| Formula | Symmetry | Method | Result | experiment |
|---|---|---|---|---|
| Nb2MoMn | Pmma | r2SCAN + spin-orbit coupling | magnetic anisotropy constant 0.52 MJ/m³; magnetic anisotropy energy 0.21 meV per magnetic atom | - |
| Ti5CrIr4 | P4/mmm | r2SCAN + spin-orbit coupling | magnetic anisotropy constant 0.076 MJ/m³; magnetic anisotropy energy 0.070 meV per magnetic atom | - |
| ZrCoRu2C | P4/mmm | r2SCAN + spin-orbit coupling | magnetic anisotropy constant 0.18 MJ/m³; magnetic anisotropy energy 0.072 meV per magnetic atom; magnetic anisotropy field 2.1 T; magnetic hardness parameter 2.25; bound on the energy product 9 kJ/m³ | - |
| CoIr5Al6 | Cmmm | r2SCAN + spin-orbit coupling | magnetic anisotropy constant 0.46 MJ/m³; magnetic anisotropy energy 0.45 meV per magnetic atom | - |
| Sc5Co4In | P4/mmm | r2SCAN + spin-orbit coupling | magnetic anisotropy constant -0.067 MJ/m³; magnetic anisotropy energy -0.018 meV per magnetic atom | - |
| CoPd3 | Imm2 | r2SCAN + spin-orbit coupling | magnetic anisotropy constant 0.48 MJ/m³; magnetic anisotropy energy 0.17 meV per magnetic atom; magnetic anisotropy field 1.9 T; magnetic hardness parameter 1.23; bound on the energy product 79 kJ/m³ | Co0.25Pd0.75 (alloy, Fm-3m): magnetic anisotropy constant = 0.07 MJ/m³ (perpendicular film anisotropy Ku = MsHk/2, 50 nm sputtered film on MgO seed, nominal composition, approximate) |
| CaCoRhAs2 | I-4m2 | r2SCAN + spin-orbit coupling | magnetic anisotropy constant 0.21 MJ/m³; magnetic anisotropy energy 0.12 meV per magnetic atom | - |
| CoNi2Pt9 | P4/mmm | r2SCAN + spin-orbit coupling | magnetic anisotropy constant 2.29 MJ/m³; magnetic anisotropy energy 0.82 meV per magnetic atom; magnetic anisotropy field 13 T; magnetic hardness parameter 3.81; bound on the energy product 40 kJ/m³ | - |
| MnCoRuGa | F-43m | r2SCAN + spin-orbit coupling | magnetic anisotropy constant 1.33 MJ/m³; magnetic anisotropy energy 0.21 meV per magnetic atom | - |
| WCrMn2Fe2Al2 | P-4m2 | r2SCAN + spin-orbit coupling | magnetic anisotropy constant -1.20 MJ/m³; magnetic anisotropy energy -0.16 meV per magnetic atom | - |
| FePd2Pt | P4/mmm | r2SCAN + spin-orbit coupling | magnetic anisotropy constant 1.73 MJ/m³; magnetic anisotropy energy 0.62 meV per magnetic atom; magnetic anisotropy field 4.7 T; magnetic hardness parameter 1.59; bound on the energy product 171 kJ/m³ | - |
| CoRh3 | Imm2 | r2SCAN + spin-orbit coupling | magnetic anisotropy constant 0.13 MJ/m³; magnetic anisotropy energy 0.042 meV per magnetic atom | - |
| Ni6InTe2 | I4mm | r2SCAN + spin-orbit coupling | magnetic anisotropy constant 0.11 MJ/m³; magnetic anisotropy energy 0.023 meV per magnetic atom | - |
| dicobalt silicide | Pbcm | r2SCAN + spin-orbit coupling | magnetic anisotropy constant 0.14 MJ/m³; magnetic anisotropy energy 0.014 meV per magnetic atom | - |
| MgTi2CoIr2Ga2 | P-4m2 | r2SCAN + spin-orbit coupling | magnetic anisotropy constant -0.26 MJ/m³; magnetic anisotropy energy -0.18 meV per magnetic atom | - |
| LaMgCo | Cmcm | r2SCAN + spin-orbit coupling | magnetic anisotropy constant 0.25 MJ/m³; magnetic anisotropy energy 0.12 meV per magnetic atom | - |